4H-carborundum, pair made of a substitutional beryllium impurity at the silicon site and a substitutional arsenic impurity at the silicon site, ground-state configuration in each charge state by r²SCAN (remark: not checked against measurements) -> minimum principal component of the elastic dipole tensor for q = 0 (positive = expansive) -0.3 eV, P2 (q = 0), elastic dipole tensor eigenvalue with P1 ≤ P2 ≤ P3 (positive for expansion) 3.1 eV, P1 in the 0 charge state (elastic dipole principal values ordered P1 ≥ P2 ≥ P3, positive for dilatation of the crystal) 3.3 eV